{"formula": "Y3Mg3Co", "sg": "Fd-3m", "xc": "DFT-r2SCAN", "permittivity at 633 nm (ε1)": -8.8, "permittivity at 633 nm (ε2)": 14}
{"formula": "MnCo2Zn", "sg": "P4/mmm", "xc": "DFT-r2SCAN", "permittivity at 633 nm (ε1)": 2.1, "permittivity at 633 nm (ε2)": 24}